HSE06 predicts that a neutral missing indium atom (V_In) (site 2 of 4) in In4GaAs3Sb2 [Cm] (periodic cell with 30 atoms) has a theoretical electronic gap between occupied and empty levels of 0.000 eV.

MS-PBEl gives Y11ErO18 [P31m] a theoretical electronic gap between occupied and empty levels of 2.135 eV.

N12 gives a neutral missing antimony atom (V_Sb) (site 2 of 6) in ordered In0.5Ga0.5Sb [Pm] (periodic cell with 24 atoms) a theoretical electronic gap between occupied and empty levels of 0.000 eV.

DD-RSH-CAM predicts that a neutral Li interstitial in Sr4P2ClBr [P2/m] (32-atom cell) has a theoretical electronic gap between occupied and empty levels of 0.000 eV.